DFT results

The (110) surface of ZrTi2Mn (P4/mmm) (6.4 Å film) was studied in DFT (r2SCAN), where its mean density of states in a window of roughly ±0.2 eV centred on EF equals 1.177 states/eV per atom.
the Mn2Zr2CGe2 (100) surface (I4/mmm) (5.7-Å-thick slab) was studied in DFT-PBEsol, where its mean density of states in a window of roughly ±0.2 eV centred on EF equals 0.760 states/eV per atom, its spin polarisation in the vicinity of the Fermi level equals -8.46 % and its maximum local spin moment equals 2.163 μB.
Sc4ZrRh (C2/m) was studied in DFT-PBEsol, where its mean density of states in a window of roughly ±0.2 eV centred on EF equals 0.963 states/eV per atom.
the Hf6GaBi2 (10-10) surface (P-62m) (13.1-Å-thick slab) was studied in HSE12s, where its mean density of states in a window of roughly ±0.2 eV centred on EF equals 0.693 states/eV per atom.
The (10-10) surface of Pd2AgZn6 (P-62m) (12.8 Å film) was studied in r2SCAN+SOC, where its mean density of states in a window of roughly ±0.2 eV centred on EF equals 0.305 states/eV per atom.
Within DFT (r2SCAN), a (10-11) slab of Ba2N (dibarium nitride) (R-3m) (10.1-Å-thick slab) is found to have a mean density of states in a window of roughly ±0.2 eV centred on EF of 0.459 states/eV per atom.
Within DFT-PBEsol, RuWO5 (Amm2) is found to have a mean density of states in a window of roughly ±0.2 eV centred on EF of 0.243 states/eV per atom, a G_Hill of 93.43 GPa, a Hill-averaged Young's modulus of 245.4 GPa, an isotropic Poisson ratio (VRH) of 0.313, a longitudinal sound speed in the polycrystalline material of 7.116 km/s and a shear sound speed (polycrystalline) of 3.711 km/s.
Within r2SCAN+rVV10, the CoCu2Al4 (100) surface (C2/m) (12.5-Å-thick slab) is found to have a mean density of states in a window of roughly ±0.2 eV centred on EF of 0.482 states/eV per atom.
LaGa3Al (I4mm) was studied in DFT (r2SCAN), where its mean density of states in a window of roughly ±0.2 eV centred on EF equals 0.331 states/eV per atom.
the Ca4RhAg3 (10-10) surface (R-3m) (4.4-Å-thick slab) was studied in DFT-PBEsol (remark: doubtful), where its mean density of states in a window of roughly ±0.2 eV centred on EF equals 0.560 states/eV per atom.
Within TM, TaWMo2 (Immm) is found to have a mean density of states in a window of roughly ±0.2 eV centred on EF of 0.410 states/eV per atom and a ⟨vF⟩ of 7.471 10⁵ m/s.
Within DFT (r2SCAN), the FeNi5 (110) surface (P4/mmm) (10.4-Å-thick slab) is found to have a mean density of states in a window of roughly ±0.2 eV centred on EF of 0.996 states/eV per atom, a spin polarisation in the vicinity of the Fermi level of -75.67 % and a maximum local spin moment of 3.294 μB.
Within DFT-PBEsol, the HfTa3WC5 (110) surface (I4mm) (8.9-Å-thick slab) is found to have a mean density of states in a window of roughly ±0.2 eV centred on EF of 0.340 states/eV per atom.
Within DFT (r2SCAN), the MoPd12 (001) surface (Im-3) (7.3-Å-thick slab) is found to have a mean density of states in a window of roughly ±0.2 eV centred on EF of 0.981 states/eV per atom.
the Ni6GeTe2 (100) surface (I4mm) (5.5-Å-thick slab) was studied in HSEsol, where its mean density of states in a window of roughly ±0.2 eV centred on EF equals 0.463 states/eV per atom.
The (11-20) surface of W2TiSiC4 (P3m1) (6.4 Å film) was studied in DFT (r2SCAN) (remark: doubtful: the cells may differ in a second way, such as a distortion that only some of them made, so their differences needn't come from the stated change), where its mean density of states in a window of roughly ±0.2 eV centred on EF equals 0.270 states/eV per atom.
Within HISS, a (100) slab of KAgF5 (≈13-Å-thick layer, indices in the ordered crystal's lattice basis) is found to have a mean density of states in a window of roughly ±0.2 eV centred on EF of 0.058 states/eV per atom.
Within optB88-vdW, the Pd3AuSb8 (0001) surface (R-3) (7.5-Å-thick slab) is found to have a mean density of states in a window of roughly ±0.2 eV centred on EF of 0.618 states/eV per atom.
the Pt2AuCu (11-20) surface (P6_3/mmc) (6.9-Å-thick slab) was studied in hybrid DFT (HSE06) (remark: doubtful), where its mean density of states in a window of roughly ±0.2 eV centred on EF equals 0.271 states/eV per atom.
Within DFT (r2SCAN), the Ca3La2 (11-20) surface (R-3m) (7.5-Å-thick slab) is found to have a mean density of states in a window of roughly ±0.2 eV centred on EF of 1.309 states/eV per atom.
Within SOGGA, the Sc2Pd2Ag (100) surface (P4/mbm) (14.7-Å-thick slab) (remark: doubtful) is found to have a mean density of states in a window of roughly ±0.2 eV centred on EF of 0.773 states/eV per atom.
Within EV93, BaRh2Sb (R-3m) is found to have a mean density of states in a window of roughly ±0.2 eV centred on EF of 0.416 states/eV per atom and a ⟨vF⟩ of 4.174 10⁵ m/s.
Within DFT-PBEsol, Ir3Co4 (R3m) is found to have a mean density of states in a window of roughly ±0.2 eV centred on EF of 1.209 states/eV per atom, a spin polarisation in the vicinity of the Fermi level of -25.55 % and a maximum local spin moment of 1.771 μB.
Within DFT-PBEsol, the ZrTaC2 (010) surface (C2/m) (6.4-Å-thick slab) is found to have a mean density of states in a window of roughly ±0.2 eV centred on EF of 0.535 states/eV per atom.
Within DFT-PBEsol, Fe4Co3 (I4/mmm) is found to have a mean density of states in a window of roughly ±0.2 eV centred on EF of 0.743 states/eV per atom, a spin polarisation in the vicinity of the Fermi level of -58.52 %, a G_Hill of 99.54 GPa, a Hill-averaged Young's modulus of 258.8 GPa, a single-crystal elastic constant C11 of 294.8 GPa and a single-crystal elastic constant C12 of 181.7 GPa.
the ZrW4Mo5 (101) surface (P4/mmm) (6.2-Å-thick slab) was studied in hybrid DFT (HSE06) (remark: doubtful), where its mean density of states in a window of roughly ±0.2 eV centred on EF equals 0.573 states/eV per atom.
A (11-20) slab of YbZnSn (about 9 Å thick, with silicon in place of the outermost tin) was studied in DFT-PBEsol (remark: doubtful), where its mean density of states in a window of roughly ±0.2 eV centred on EF equals 1.439 states/eV per atom.
Within hybrid DFT (HSE06), In5P3As2 (R-3m) is found to have a mean density of states in a window of roughly ±0.2 eV centred on EF of 0.396 states/eV per atom.
BaCd (Pm-3m) was studied in hybrid DFT (HSE06), where its mean density of states in a window of roughly ±0.2 eV centred on EF equals 0.586 states/eV per atom and its ⟨vF⟩ equals 7.568 10⁵ m/s.
Within DFT-PBEsol, the Sr2CuO2ClI (100) surface (I4mm) (7.9-Å-thick slab) is found to have a mean density of states in a window of roughly ±0.2 eV centred on EF of 0.223 states/eV per atom.
the ZrIn3 (100) surface (I4/mmm) (6.3-Å-thick slab) was studied in r2SCAN+SOC (remark: doubtful), where its mean density of states in a window of roughly ±0.2 eV centred on EF equals 0.734 states/eV per atom.
the Sr2Ni3 (10-10) surface (P-3m1) (7.0-Å-thick slab) was studied in WC, where its mean density of states in a window of roughly ±0.2 eV centred on EF equals 1.046 states/eV per atom, its spin polarisation in the vicinity of the Fermi level equals -41.13 % and its maximum local spin moment equals 0.534 μB.